Computed values

We ran rev-vdW-DF2 on Cu_n (n = 5) on a fluorinated α-Al2O3(0001) slab with 15.3 bridging F per nm² (adsorption only, no surface reaction) (remark: the same calculation in r2SCAN+rVV10 missed its lab check) and found that its energy of the heaped or upright form less the flat-lying form is 0.18 eV.
We ran r2SCAN+rVV10 on an M-phase (P21/c) HfO2 (-101) film with 7 layers of metal ions and vacuum on both sides (no adsorbates) (remark: not checked against measurements) and found that its mean cation Bader charge in cation layer 1 (counted from the surface, mean of both faces) is 2.58 e, its mean cation Bader charge in cation layer 2 (counted from the surface, mean of both faces) is 2.65 e, its mean cation Bader charge in cation layer 3 (counted from the surface, mean of both faces) is 2.65 e and its mean cation Bader charge in cation layer 4 (counted from the surface, mean of both faces) is 2.66 e.
We ran r2SCAN-D4//ωB97X-D3(BJ) on the reaction GeCl(OH)(g) → GeCl(g) + OH(g) (remark: not checked against measurements) and found that its bond dissociation energy at 0 K is 4.39 eV.
We ran CCSD(T)//PBE0-D3(BJ) on the gas-phase reaction MoCpEt(CO)3 → MoEt(CO)3 + Cp (remark: not checked against measurements) and found that its bond dissociation enthalpy at 298 K is 406.4 kJ/mol.
When the Al–Ge pair (neutral atoms, isolated) (lowest electronic state found, relative to the separated-atom limit) is calculated with scalar-relativistic ωB97M-V (remark: not checked against measurements), the interaction energy (1.1 Å apart) is 44.10 eV, the interaction energy (1.2 Å apart) is 30.00 eV, the interaction energy (1.3 Å apart) is 20.33 eV, the interaction energy (1.4 Å apart) is 13.55 eV, the interaction energy (1.5 Å apart) is 8.715 eV and the interaction energy (1.6 Å apart) is 5.275 eV.
We ran RPBE on r2SCAN+rVV10 geometries on single Ta atom on free-standing ML 1H-MoS2 with an in-plane S divacancy, both vacancies in the top face at adjacent sites (remark: the same calculation in r2SCAN+rVV10 missed its lab check) and found that its energy relative to the free atom (at the transition state for passing through) is -2.88 eV and its energy relative to an adatom on the pristine sheet (at the transition state for passing through) is -0.57 eV.
When an O atom (bonded to 1 In, 1 Ga and 1 Zn at 1.81 to 2.14 Å) in a-InGaZnO4 at a low density of 5.24 g/cm³ (undefected host, quenched structure no. 7) is calculated with LAK on r2SCAN geometries (remark: such values missed their lab check; a learned potential made the glass), the quadrupole coupling C_Q of ¹⁷O is 3.28 MHz.
We ran ωB97M-V//r2SCAN+rVV10 on the reaction N-H* + HfCp(NMe2)3 → N-Hf(C5H5)(NMe2)2* + HNMe2 (HfCp(NMe2)3 = (cyclopentadienyl)tris(dimethylamido)hafnium) at a full inhibitor layer of 2,2,6,6-tetramethyl-3,5-heptanedione (enol) (bound by Hthd + NH2* → C11H19O2* + NH3; 1.7 per nm²) on amorphous Si3N4 surface with 4.3 NH2 nm⁻² and 4.3 NH nm⁻² (simulation cell cross-section 1.16 nm²) (remark: not checked against measurements; from a constrained structure, not a true saddle; its edge-sharing tetrahedra may be unusually reactive; one patch of a glass that a learned potential made; the slab has a lower form) and found that its transition-state energy (relative to the separated reactants) is 6.35 eV, its activation barrier (from the adsorbed state) is 7.21 eV and its shift of the transition-state energy by the inhibitor (inhibited less uninhibited surface, each at its best site) is 6.89 eV.
When the gas-phase reaction GeMe3(acac) → GeMe2(acac) + Me (acac: acetylacetonato) is calculated with a collision-limit estimate on CCSD(T)//PBE0-D3(BJ) (remark: not checked against measurements), the log10 of an upper bound on the high-pressure rate constant in s⁻¹ (200 °C) is -8.6, the log10 of an upper bound on the high-pressure rate constant in s⁻¹ (300 °C) is -4.0 and the log10 of an upper bound on the high-pressure rate constant in s⁻¹ (400 °C) is -0.8.
We ran DFT-LDA on yttrium and niobium co-doped tetragonal-phase ZrO2 (P42/nmc), at 6.25% and 6.25% of cation sites, respectively (σ = 0, single SQS configuration, Zr28Y2Nb2O64) (remark: the same calculation in r2SCAN+rVV10 missed its lab check) and found that its energy relative to the polar Pca21 phase is -2.8 meV per formula unit.
When the reaction [C4H9S]* + MoO2Cl2 → Cl* + [C4H9S]MoO2Cl at a full inhibitor layer of butanethiol (bound by BuSH + OH* → C4H9S* + H2O; 3.1 per nm²), less one molecule per cell, on a-Ta2O5 (4.7 OH/nm²) (simulation cell cross-section 1.27 nm²) is calculated with r2SCAN+rVV10 (remark: not checked against measurements; one patch of a glass that a learned potential made; the slab has a lower form), the transition-state energy (relative to the separated reactants) is -0.58 eV, the activation barrier (from the adsorbed state) is 0.40 eV, the reaction energy (from the separated reactants to the adsorbed products) is -1.12 eV and the reaction energy (from the separated reactants to the separated products) is 0.00 eV.
We ran r2SCAN+rVV10//rev-vdW-DF2 on the reaction Ru(EtCp)(dmpd)* → Ru(dmpd)* + (EtCp)* on Ru(0001) precovered with 0.6 (EtCp) per nm² (1.59 nm² cell, dmpd: 2,4-dimethylpentadienyl) (remark: the same calculation in rev-vdW-DF2 missed its lab check on clean surfaces' barriers; DFT didn't follow the whole path; the saddle is mainly another motion than the bond's breaking) and found that its activation barrier from the adsorbed reactant is 1.10 eV.
When an unsupported 6-cation-layer ZrO2 (001) slab cleaved from the tetragonal P42/nmc phase (H2O adsorbed on both surfaces at 4 per 26 Å² each, indexed to lattice parameters 3.6, 3.6 and 5.2 Å) is calculated with r2SCAN+rVV10 (remark: not checked against measurements; it may have no barrier to the lower form; only metastable), the effective coordination number in cation layer 1 (counted from the surface, mean of both faces) is 6.6, the effective coordination number in cation layer 2 (counted from the surface, mean of both faces) is 6.7 and the effective coordination number in cation layer 3 (counted from the surface, mean of both faces) is 6.7.
When a Ga substitutional on Si in alpha-quartz SiO2 (charge 0, spin 1/2, about C1 symmetry, nucleus: Si with 4 O at 1.60 to 1.62 Å, 4.06 Å from the atom with the most spin) is calculated with r2SCAN on HSE06 geometries (remark: HSE06, which gave the structure, may spread the hole too far), the net spin on the atom (in its Voronoi cell) is -0.001 electrons.
When a free-standing (101) film of 8 cation layers cut from polar orthorhombic (Pca21) Hf0.5Zr0.5O2 (polar axis c, Hf and Zr in alternate planes, with 1 × (O replaced by N on the positive face and O replaced by F on the negative face) per 37 Å² cell) is calculated with r2SCAN+rVV10 (remark: not checked against measurements), the mean bond length of F bound to 1 cation (at the polarization's negative face) is 1.91 Å, the mean Bader charge of F bound to 1 cation (at the polarization's negative face) is -0.71 e, the mean bond length of O bound to 3 cations (at the polarization's negative face) is 2.12 Å and the mean Bader charge of O bound to 3 cations (at the polarization's negative face) is -1.31 e.
When an O atom (bonded to 1 In, 1 Ga and 1 Zn at 1.82 to 2.15 Å) in amorphous phase of In-Ga-Zn-O with 2:1:1 cation stoichiometry (undefected host, quenched structure no. 1) is calculated with HSE06 on r2SCAN geometries (remark: such values missed their lab check; a learned potential made the glass), the quadrupole coupling C_Q of ¹⁷O is 3.94 MHz.
We ran HISS on a N substitutional on Si in zinc-blende Si0.5Ge0.5 (ordered compound, not a random alloy, M_tot(q = 0) = 1 μB, M_tot(q = -1) = 0 μB, q = -1 in a local, not global, energy minimum) (remark: the same atoms are lower as another defect; such barriers missed their lab check, and real ones can be far lower) and found that its classical capture barrier from the configuration-coordinate curves (electron capture at charge 0) is 0.17 eV and its Marcus capture barrier (electron capture at charge 0) is 0.16 eV.
We ran r2SCAN meta-GGA on (210) cleavage of RuAl (Pm-3m) (remark: this method missed its lab check; r2SCAN probably overstates the clean faces' magnetism; leaves out plastic flow and lattice trapping) and found that its Griffith mode-I fracture toughness (lowest over the crack front's directions) is 1.29 MPa m^0.5 and its Griffith mode-I fracture toughness (highest over the crack front's directions) is 1.32 MPa m^0.5.
We ran HSE06 hybrid DFT on an O vacancy with added N near the interface of amorphous SiO2 on amorphous InGaZnO4 (model 2) (1.7 Å into the amorphous SiO2 from interface 1) (remark: one site in one model; this method missed its lab check) and found that its isotropic N-14 hyperfine coupling of the atom with the most spin (charge state 0) is 26.5 MHz.
When the He–Ru pair (neutral atoms, isolated) (classical trajectories on the repulsive branch of the lowest potential curve found, at the stated c.m. energy) is calculated with scalar-relativistic MP2 (remark: not checked against measurements), the momentum-transfer cross section (at 100 eV) is 1.52 Å², the momentum-transfer cross section (at 300 eV) is 0.794 Å² and the momentum-transfer cross section (at 1000 eV) is 0.331 Å².
We ran rev-vdW-DF2 on the elementary step SiFI* → SiI* + F* on the Si-terminated (011) surface of PtSi (axes b < a < c) and found that its F-Si distance in the transition state (breaking bond) is 1.87 Å, its magnitude of the transition state's imaginary frequency (rigid slab) is 7 cm-1, its net Bader charge on the adsorbate in the transition state is 0.20 e and its zero-point correction to the forward barrier is -0.02 eV.
We ran rev-vdW-DF2 on Sb on S's site in free-standing monolayer 1T-HfS2 (remark: such values missed their lab check) and found that its transition level above valence band (+2/+1) is 0.19 eV, its transition level below conduction band (+2/+1) is 1.03 eV, its transition level relative to the vacuum level (+2/+1) is -6.33 eV, its transition level above valence band (+1/0) is 0.60 eV, its transition level below conduction band (+1/0) is 0.62 eV and its transition level relative to the vacuum level (+1/0) is -5.92 eV.
We ran RPBE//rev-vdW-DF2 on *CH3CH(CH3)NCH2 → *CH3CH(CH3)NCH + *H on the Ni/Si-terminated NiSi(111) facet and found that its activation barrier from the adsorbed reactant is 0.65 eV and its energy of the transition state relative to the gas-phase reactant is -0.63 eV.
We ran optB88-vdW//rev-vdW-DF2 on the reaction Mo(cyclo[C(CH2)CHCHCHCHCH])* → Mo* + cyclo[C(CH2)CHCHCHCHCH]* on Mo(110) (remark: the same calculation in rev-vdW-DF2 missed its lab check) and found that its activation barrier from the adsorbed reactant is 0.61 eV.
We ran r2SCAN meta-GGA on a Ga atom (bonded to 4 O; 3.22 Å from the defect) at an O vacancy holding one H (charge +1; as H on metal; the missing O was bonded to 1 In and 2 Ga; nearest metals Ga at 2.1 Å, Ga at 2.5 Å, In at 3.1 Å, Ga at 3.2 Å and Ga at 3.6 Å) in amorphous In-Ga-O with In:Ga = 2:1 (remark: such values missed their lab check; a learned potential made the glass; the sign means little, as η is near 1) and found that its quadrupole coupling C_Q of ⁷¹Ga is 15.1 MHz and its field-gradient asymmetry η is 0.99.
We ran PBEsol on HSE06 geometries on the Te–vacancy pair (V_Si–Te_Si) in Si (charge -1, spin 1/2, about Cs symmetry, nucleus: Te with 3 Si at 2.62 to 2.64 Å, part of the defect, 3.32 Å from the atom with the most spin) (remark: the isotropic part lacks core polarization; in a test radical the isotropic part was over 25% off the all-electron value) and found that its isotropic ¹²⁵Te hyperfine coupling a is 67.2 MHz and its axial ¹²⁵Te hyperfine coupling b (A∥ = a + 2b) is 2.70 MHz.
We ran a mean-field microkinetic model on r2SCAN+rVV10//rev-vdW-DF2 (worse than guessing on published processes) on thermal ALD of CoAl on Al/Co-terminated CoAl(110) from CoCp(CO)2, then Al(CH3)3 (doses: 10 Pa for 2 s then 100 Pa for 10 s, with 5 s purges) (remark: this model missed its lab check; the model has no sink for the precursor's carbon, so any that stays limits growth; the slab's lower magnetic state isn't used; no growth of CoAl, with solid C favoured; that may be false, as this functional puts deposition too far uphill) and found that its net Al growth per cycle (100 °C) is 0.00 atoms/nm², its net Co growth per cycle (100 °C) is 0.00 atoms/nm², its net Al growth per cycle (200 °C) is 0.00 atoms/nm², its net Co growth per cycle (200 °C) is 0.00 atoms/nm², its net Al growth per cycle (300 °C) is 0.00 atoms/nm² and its net Co growth per cycle (300 °C) is 0.00 atoms/nm².
When W (Im-3m) is calculated with RPBE (remark: not checked against measurements), the W Frenkel pair formation energy (defects far apart) is 13.18 eV.
When an unsupported 6-cation-layer Hf0.5Zr0.5O2 (101) slab cleaved from the tetragonal P42/nmc phase (indexed on a 3.6 × 3.6 × 5.2 Å cell, Hf and Zr in alternate planes, bare, doped with 2 Y for Hf and 1 O vacancy per 45 Å² cell, dopants in the outermost cation layer) is calculated with r2SCAN+rVV10 (remark: not checked against measurements; the doped film is only metastable), the solution energy (taking up bixbyite Y2O3 and giving off monoclinic HfO2) is -0.866 eV per Y and the change on doping in the vacuum-level step (face near the dopants minus far face) is -0.12 eV.
We ran HSE06 + Boltzmann transport with a constant relaxation time on TaNi2TeSe (Pnma) (relaxed using the r2SCAN functional, b the shortest axis and c the longest) (remark: the same calculation in r2SCAN missed its lab check on Hall coefficients for a constant mean free path; without dispersion, so weakly bound layers or chains may lie too far apart; a component's sign depends on the scattering that is assumed; so anisotropic that a polycrystal's value can lie far from the mean; numerically unsure, as it hardly conducts in one direction) and found that its ordinary weak-field Hall coefficient at 295 K (negative if electron-like) (field along a) is -1.32 ×10⁻¹⁰ m³/C, its ordinary weak-field Hall coefficient at 295 K (negative if electron-like) (field along b) is -5.59 ×10⁻¹⁰ m³/C, its ordinary weak-field Hall coefficient at 295 K (negative if electron-like) (field along c) is 4.44 ×10⁻¹⁰ m³/C and its ordinary weak-field Hall coefficient at 295 K (negative if electron-like) (averaged over directions) is -0.826 ×10⁻¹⁰ m³/C.
When an In atom (neighbours O at 2.08, 2.09, 2.14, 2.18 and 2.20 Å; nearest metal In at 3.16 Å; 2.32 Å from the defect) at an O vacancy (charge +2; the missing O was bonded to 4 In; nearest metals In at 2.3 Å, In at 2.5 Å, In at 2.5 Å, In at 2.6 Å and In at 3.1 Å) in am-In2O3 is calculated with r2SCAN ΔSCF (remark: not checked against measurements; a learned potential made the glass; without the cell's charged background, about 0.2 eV higher per unit of positive charge), the core-level In 3d binding-energy shift (relative to its element's mean in the defect-free film) is 0.23 eV.
We ran PBE0-D3(BJ)//ωB97X-D3(BJ) on the gas-phase dissociation Ir(acac)(C4H6) → Ir(C4H6) + acac (acac: acetylacetonato, ligand: butadiene) (remark: not checked against measurements) and found that its bond dissociation energy at 0 K is 5.13 eV.